{"compound": "Sb-doped 4H-SiC (P6₃mc, 1.0×10²¹ cm⁻³, 2.08% of C sites substituted)", "system": "charge-neutral periodic doping, hexagonal site bonded to 4 silicon atoms, cell fixed to the undoped r2SCAN lattice, dopant site symmetry 3m, no spin-orbit interaction", "method": "DFT (r2SCAN)", "remark": "the same calculation in HSE06 missed its lab check; another form is close in energy, and other methods may prefer it; the Fermi level is uncertain", "E_F − E_V [eV]": 2.542}
{"compound": "Bi-substituted 3C-SiC (F-43m, 0.926% of the Si sublattice, dopant concentration 4.5×10²⁰ cm⁻³)", "system": "neutral dopants in a periodic supercell, undoped r2SCAN lattice parameters, without SOC", "method": "TASK on r²SCAN geometries", "remark": "the same calculation in HSE06 missed its lab check", "E_F − E_V [eV]": 2.307, "electron Drude effective mass [m0]": 0.310, "intraband plasma frequency [eV]": 1.41}
{"compound": "W-doped β-Ga₂O₃ (C2/m, 8.33% of Ga sites substituted, 3.2×10²¹ cm⁻³)", "system": "periodic supercell, dopant charge state q = 0, site next to 6 O, undoped r2SCAN cell parameters, site point group m, SOC not included", "method": "DFT (r2SCAN)", "remark": "the same calculation in HSE06 missed its lab check; dopant states pin the Fermi level, so the carrier count is an estimate", "E_F − E_V [eV]": 3.621, "blue shift of the absorption edge [eV]": 0.638}
{"compound": "InAs (F-43m) with Se on 3.7% of the As sites (6.6×10²⁰ cm⁻³)", "system": "periodic array of neutral dopants, at the undoped r2SCAN+rVV10 lattice, no spin-orbit coupling", "method": "HSE06 on r²SCAN geometries", "remark": "this method missed its lab check; the sampled k-points may miss some valleys", "E_F − E_V [eV]": 1.760, "blue shift of the absorption edge [eV]": 1.489, "electron Drude effective mass [m0]": 0.236, "intraband plasma frequency [eV]": 1.96}
{"compound": "germanium (space group Fd-3m) substitutionally doped with phosphorus to 8.1×10²⁰ atoms/cm³ (1.85 atomic percent)", "system": "neutral dopants in a periodic supercell, undoped r2SCAN lattice parameters, without SOC, CBM taken at L", "method": "TASK on r²SCAN geometries", "remark": "the same calculation in HSE06 missed its lab check; the band is ill-defined at some k-points; the Fermi level is uncertain; the sampled k-points may miss some valleys", "E_F − E_V [eV]": 1.168, "blue shift of the absorption edge [eV]": 0.509}
{"compound": "antimony-doped SiGe (F-43m) with a dopant concentration of 2.2×10²⁰ atoms/cm³ (0.926% of the silicon replaced)", "system": "ordered alloy, neutral dopants in a periodic supercell, undoped r2SCAN lattice parameters, without SOC", "method": "DFT (r2SCAN)", "remark": "the same calculation in HSE06 missed its lab check", "E_F − E_V [eV]": 0.870, "electron Drude effective mass [m0]": 0.321, "intraband plasma frequency [eV]": 0.966}
{"compound": "β-Ga2O3 (C2/m) with Sn on 2.5% of the Ga sites (9.5×10²⁰ cm⁻³)", "system": "periodic array of neutral dopants, site beside 6 O, at the undoped r2SCAN lattice, no spin-orbit coupling", "method": "DFT (r2SCAN)", "remark": "the same calculation in HSE06 missed its lab check", "E_F − E_V [eV]": 3.939, "blue shift of the absorption edge [eV]": 0.981, "electron Drude effective mass [m0]": 0.428, "intraband plasma frequency [eV]": 1.75}
{"compound": "GaAs:Te (F-43m, [Te] = 1.4×10²¹ cm⁻³, 6.25% of the As sublattice)", "system": "neutral dopants in a periodic supercell, undoped r2SCAN lattice parameters, without SOC", "method": "TASK on r²SCAN geometries", "remark": "the same calculation in HSE06 missed its lab check; the sampled k-points may miss some valleys", "E_F − E_V [eV]": 2.344, "blue shift of the absorption edge [eV]": 0.900, "electron Drude effective mass [m0]": 0.239, "intraband plasma frequency [eV]": 2.81}